{"compound": "rhombohedral CaGa2", "space_group": "R-3m, #166", "method": "AM05", "density of states within about 0.2 eV of the Fermi level [states/eV per atom]": 0.567, "mean Fermi velocity [10⁵ m/s]": 6.392}
{"compound": "orthorhombic ordered Ba0.5Sr0.5NiZnGe2", "space_group": "C222, #21", "system": "under 12 GPa pressure", "method": "r2SCAN+SOC", "density of states within about 0.2 eV of the Fermi level [states/eV per atom]": 0.439}
{"compound": "HfPdRuGa", "space_group": "F-43m", "method": "optB88-vdW", "density of states within about 0.2 eV of the Fermi level [states/eV per atom]": 0.654, "mean Fermi velocity [10⁵ m/s]": 4.108}
{"compound": "orthorhombic ScPtCoCu", "space_group": "Pmmm, #47", "method": "r2SCAN meta-GGA", "density of states within about 0.2 eV of the Fermi level [states/eV per atom]": 0.489, "mean Fermi velocity [10⁵ m/s]": 3.741, "spin polarisation near the Fermi level [%]": -64.28, "largest spin moment on one atom [μB]": 1.438}
{"compound": "tetragonal Cu4AgAl5", "space_group": "P4/mmm, #123", "system": "constrained to the Cu4NiAl5 lattice", "method": "r2SCAN meta-GGA", "density of states within about 0.2 eV of the Fermi level [states/eV per atom]": 0.287, "elastic constant C11 [GPa]": 153.3, "elastic constant C12 [GPa]": 188.3, "elastic constant C13 [GPa]": 179.9, "elastic constant C33 [GPa]": 168.8, "elastic constant C44 [GPa]": 73.96}
{"compound": "WMoCo", "space_group": "Imm2", "method": "r2SCAN-L", "density of states within about 0.2 eV of the Fermi level [states/eV per atom]": 1.194, "mean Fermi velocity [10⁵ m/s]": 2.576}
{"compound": "monoclinic TiWPt2Si4", "space_group": "P2/m, #10", "method": "DFT (PBEsol)", "density of states within about 0.2 eV of the Fermi level [states/eV per atom]": 0.397}
{"compound": "FeCoPt5", "space_group": "R3m", "method": "r2SCAN meta-GGA", "density of states within about 0.2 eV of the Fermi level [states/eV per atom]": 0.818, "spin polarisation near the Fermi level [%]": -30.64, "largest spin moment on one atom [μB]": 3.210}
{"compound": "trigonal ZrCo2Sb2", "space_group": "P-3m1, #164", "system": "under 6 GPa pressure", "method": "AM05", "density of states within about 0.2 eV of the Fermi level [states/eV per atom]": 0.778}
{"compound": "hexagonal RaIrNiSe6", "space_group": "P-6m2, #187", "method": "HSE06 hybrid DFT", "remark": "doubtful: the cell's symmetry or starting geometry may have kept it from a lower structure", "density of states within about 0.2 eV of the Fermi level [states/eV per atom]": 0.288}
{"compound": "tetragonal FeIr4In3", "space_group": "P4/mmm, #123", "system": "under biaxial strain of +1.2% in the (001) plane", "method": "HSE06 hybrid DFT", "density of states within about 0.2 eV of the Fermi level [states/eV per atom]": 0.280, "spin polarisation near the Fermi level [%]": -24.46, "largest spin moment on one atom [μB]": 3.761}
{"compound": "orthorhombic La6GePb2", "space_group": "Amm2, #38", "system": "constrained to the La6GeSb2 lattice", "method": "HSE06 hybrid DFT", "density of states within about 0.2 eV of the Fermi level [states/eV per atom]": 0.644}
{"compound": "tetragonal Ta5Fe4Cu", "space_group": "P4/mmm, #123", "method": "HSEsol", "density of states within about 0.2 eV of the Fermi level [states/eV per atom]": 0.452, "spin polarisation near the Fermi level [%]": 41.13, "largest spin moment on one atom [μB]": 2.017}
{"compound": "hexagonal Y2HfCu6", "space_group": "P6/mmm, #191", "method": "r2SCAN meta-GGA", "density of states within about 0.2 eV of the Fermi level [states/eV per atom]": 0.659}
{"compound": "orthorhombic manganese tetraboride", "space_group": "Pnnm, #58", "system": "+1.5% uniaxial strain parallel to [100]", "method": "AM05", "density of states within about 0.2 eV of the Fermi level [states/eV per atom]": 0.220, "spin polarisation near the Fermi level [%]": -6.30, "largest spin moment on one atom [μB]": 0.533}
{"compound": "orthorhombic Nb5W", "space_group": "Cmmm, #65", "method": "DFT (PBEsol)", "density of states within about 0.2 eV of the Fermi level [states/eV per atom]": 1.219}
{"compound": "Mo2GaC", "space_group": "C2/m", "method": "v2-sregTM", "density of states within about 0.2 eV of the Fermi level [states/eV per atom]": 0.580}
{"compound": "Mo3CAs", "space_group": "Cmcm", "system": "+1.5% biaxial strain in the (001) plane, other dimensions held", "method": "HSE06 hybrid DFT", "density of states within about 0.2 eV of the Fermi level [states/eV per atom]": 0.580, "energy relative to the unstrained cell [meV/atom]": 9.669, "mean in-plane stress, positive in tension [GPa]": 7.249}
{"compound": "tetragonal HfCuSiAs", "space_group": "P4/nmm, #129", "method": "DFT (PBEsol)", "density of states within about 0.2 eV of the Fermi level [states/eV per atom]": 0.177}
{"compound": "ZrNb2WC4", "space_group": "R3m", "method": "DFT (PBEsol)", "density of states within about 0.2 eV of the Fermi level [states/eV per atom]": 0.318, "shear modulus (Hill average) [GPa]": 211.9, "Young's modulus (Hill average) [GPa]": 519.3, "elastic constant C11 [GPa]": 583.7, "elastic constant C12 [GPa]": 160.7, "elastic constant C13 [GPa]": 200.0}
{"compound": "tetragonal Ti2Cr", "space_group": "I4/mmm, #139", "system": "under biaxial strain of +3% in the (001) plane", "method": "SCAN", "density of states within about 0.2 eV of the Fermi level [states/eV per atom]": 1.629, "mean Fermi velocity [10⁵ m/s]": 2.426, "energy relative to the unstrained cell [meV/atom]": 18.46, "mean in-plane stress, positive in tension [GPa]": 6.180}
{"compound": "orthorhombic Ag3Pd3InSb", "space_group": "Imm2, #44", "system": "+2.4% biaxial strain in (010), no Poisson relaxation", "method": "DFT (PBEsol)", "density of states within about 0.2 eV of the Fermi level [states/eV per atom]": 0.392, "energy relative to the unstrained cell [meV/atom]": 16.12, "mean in-plane stress, positive in tension [GPa]": 5.855}
{"compound": "ScHfN", "space_group": "P-6m2", "system": "at 10 GPa", "method": "OFR2", "density of states within about 0.2 eV of the Fermi level [states/eV per atom]": 0.343}
{"compound": "rhombohedral ordered Mg0.4Cd0.4Zn0.2Te", "space_group": "R3m, #160", "method": "HSE06 hybrid DFT", "density of states within about 0.2 eV of the Fermi level [states/eV per atom]": 0.212}